cleavage of CH2CH* into CH2* and CH* on PtSi(011) terminated by Si (axis convention b < a < c); harmonic transition-state theory on optB88-vdW//rev-vdW-DF2 (remark: the same calculation in rev-vdW-DF2 missed its lab check on barriers); log10(k1/s⁻¹), forward step, T = 200 °C: -10.9; log10(k1/s⁻¹), forward step, T = 300 °C: -6.9; log10(k1/s⁻¹), forward step, T = 400 °C: -4.1